Simulation summary

r2SCAN predicts that Ge:B (Fd-3m, [B] = 6.8×10²⁰ cm⁻³, 1.56% of Ge sites) (periodically repeated neutral dopants, lattice constants fixed at the undoped r2SCAN values, no SOC, L-point conduction band edge) (remark: the same calculation in HSE06 missed its lab check; the band edge that is followed isn't the host's outermost in this method) has a calculated ΔE_g (undoped host, same hole density, jellium background) of 0.008 eV.